First-principles data

formula & case & theory & remark & ¹⁷O quadrupole coupling constant (C_Q) [MHz] \\
\hline
low-density amorphous InGaZnO$_{4}$ (5.53 g/cm³) & O atom (bonded to 1 In, 1 Ga and 1 Zn; 3.83 Å from the defect) at interstitial H (charge -1; as a hydroxyl; nearest metals Ga at 2.6 Å, Ga at 2.7 Å, Zn at 2.8 Å, In at 2.9 Å and In at 3.0 Å) & LAK on r²SCAN geometries & such values missed their lab check; a learned potential made the glass; metals trap two of the electrons, and in HSE06 such forms are almost never as stable as charge +1; includes a lasting rearrangement of the glass & 4.42 \\